{"formula": "O at an interstitial site in amorphous In-Ga-Zn oxide (In:Ga:Zn = 5:1:3 at. ratio)", "case": "site hosting a peroxo group at defect charge 0, one O neighboring Zn at 2.03 Å and In at 2.18 and 2.65 Å, its partner In at 2.10 and 2.16 Å, Fermi level at the bottom of the conduction band, with respect to 1/2 O₂", "xc": "DD-PBE0", "remark": "a learned potential made the glass; not checked against measurements, and a related check on crystals missed; one site in one model", "formation energy (charge -2) [eV]": -1.00}
{"formula": "transition state for diffusion of N into the Al-terminated γ-TiAl(110) surface", "case": "indices of the four-atom cell, the most weakly bound atom of an adsorbed layer of 4.4 N atoms/nm² (3 per cell), with the others left on the surface, between its most stable site on the surface and that up to 2.15 Å deep", "xc": "rev-vdW-DF2", "largest displacement of a host atom (in the cell, from all its N atoms together) [Å]": 0.57, "strain energy of the host lattice (in the cell, from all its N atoms together) [eV]": 1.47}
{"formula": "SiH₃(ads) → SiH₂(ads) + H(ads) over Si-precovered (14.4 per nm²) Ru/Si-terminated RuSi(110) of the CsCl type", "case": "surface cell area 0.97 nm²", "xc": "rev-vdW-DF2", "remark": "this method missed its lab check on clean surfaces' barriers; the barrier may be too high, as the path starts above the reactants' lowest state", "energy of the transition state less that on the clean surface, both relative to the gas [eV]": 1.17}
{"formula": "gallium on the silicon site near the interface of Si₃N₄ on polar-face Al₀.₂₅Ga₀.₇₅N", "case": "1.7 Å deep in a-Si₃N₄ beyond interface no. 1 (metal-polar Al₀.₂₅Ga₀.₇₅N(0001)), site bound to 4 N", "xc": "HSE06", "remark": "one site in one model; the glass itself may hold the carrier; involves a charge at which the stack's own anions bond to each other; this method missed its lab check; includes rebonding", "mass-weighted displacement ΔQ between the charge states (+1/0) [amu^½ Å]": 5.0}
{"formula": "PtF6 adsorbed on Si-terminated PtSi(011) (axes b < a < c) precovered with 3.8 N(CH3)2 per nm²", "case": "surface cell area 1.58 nm²", "xc": "RPBE//rev-vdW-DF2", "remark": "the same calculation in rev-vdW-DF2 missed its lab check on clean surfaces; includes a transfer of charge that depends on the cell, and is probably overstated; an adsorbed state may be short-lived; only a state on top of the layer, and a chemisorbed one may have been missed", "adsorption energy (negative if bound) [eV]": -2.57}
{"formula": "bare wurtzite ZnO(101̄0)", "case": "ordered monolayer of the thiol C6HF5S (R-SH → RS* + H*, R = pentafluorophenyl, H* on a surface anion), grafting density 2.39 molecules/nm², 2 per simulation cell", "xc": "rev-vdW-DF2", "remark": "not checked against measurements", "reaction energy per molecule (from the uncoated surface and the gas, negative if favourable) [eV]": -2.24, "reaction energy per area (from the uncoated surface and the gas, negative if favourable) [eV/nm²]": -5.3}
{"formula": "diamond cubic Si", "sg": "Fd-3m", "case": "Bi on Si's site next to a vacancy of Si, charge +1, spin 1, about Cs symmetry, nucleus: Si with 3 Si at 2.34 to 2.37 Å and 1 Bi at 2.77 Å, 4.52 Å from the atom with the most spin", "xc": "HSE06", "remark": "the ground state is unsure", "net spin on the atom (in its Voronoi cell) [electrons]": 0.026, "net s spin on the atom (in its PAW sphere) [electrons]": 0.001, "net p spin on the atom (in its PAW sphere) [electrons]": 0.009}
{"formula": "first transition state in the aqueous cleavage of the Si-Si bond of Si(OH)F-Si on an edge of a ten-atom cage cut from silicon and capped with H, as on a (100) face (a cluster model of silicon) by HF with H3O⁺", "case": "3 further explicit waters, etchant at 1 mol/L, its parts already together, associative path; at this point: Si-F forms and H transfer", "xc": "ωB97M-V/SMD//B3LYP-D4", "Si-Si Wiberg bond order (bond to the leaving group)": 0.94, "intrinsic atomic orbital charge on the central Si [e]": 1.08, "intrinsic atomic orbital charge on the leaving Si [e]": 0.00, "Si-F Wiberg bond order (forming bond)": 0.16}
{"formula": "clean bixbyite Y₂O₃(111) surface", "case": "Hf atom (in Cl3Hf; bonded to 3 Cl, and to 3 O of the surface) of reacted HfCl4 (split into Cl3Hf (on O and Y) and Cl (on Y)), coverage 0.52 × 10¹⁴ cm⁻²", "xc": "HSE06 ΔSCF on r2SCAN+rVV10 geometries", "remark": "not checked against measurements; other products may be lower; less sure for a transition metal in a compound", "core-level Hf 4f7/2 binding-energy shift (relative to Hf bonded to 4 Cl in gaseous HfCl4) [eV]": -3.33}
{"formula": "hydroxylated monoclinic HfO2(001), with 7.6 bridging OH per nm²", "case": "band of the bend of OH bonded to two Hf (the 2nd highest in wavenumber of 4 such; one mode per cell) at the reacting site after the step O-H* + MoO2Cl2 → O-MoO2Cl* + HCl, 1.1 nm² cell", "xc": "r2SCAN+rVV10", "remark": "such values missed their lab check in r2SCAN+rVV10; the product may have lower forms", "harmonic wavenumber [cm-1]": 1141, "harmonic wavenumber with D in place of H [cm-1]": 825}
{"formula": "Si-Si cleavage by OH⁻(aq) in silicon modeled as the SiH₃-SiH₃ cluster", "case": "2 additional explicit H₂O, etchant at 1 mol L⁻¹, associative reaction path", "xc": "DLPNO-CCSD(T)/CBS//B3LYP-D4 plus ωB97M-V/SMD solvation", "remark": "this method missed its lab check; the change with temperature is unreliable", "log10 of the Eyring rate per bond in s⁻¹ (80 °C, 1 mol/L of etchant)": 5.4}
{"formula": "WO₂Cl₂* + Si* → WO₂Cl* + SiCl* on tetragonal WSi₂(112) (Si termination, precovered with 14.5 Si per nm²)", "case": "surface cell area 1.24 nm²", "xc": "optB88-vdW//rev-vdW-DF2", "remark": "the same calculation in rev-vdW-DF2 missed its lab check on clean surfaces' barriers; the surface itself rearranges; the search may have missed a lower arrangement of the layer; only an estimate, as no saddle converged", "activation barrier from the separately adsorbed reactants [eV]": 1.08, "energy of the transition state less that on the clean surface, both relative to the gas [eV]": 0.61}